Ag₇In₃ (C2/m), (100) face, 14.6-Å-thick slab
functional: DFT (r2SCAN)
average nearest-neighbor distance: 2.894 Å
film thickness t from the outermost nuclear positions: 13.39 Å
shortest interatomic distance: 2.816 Å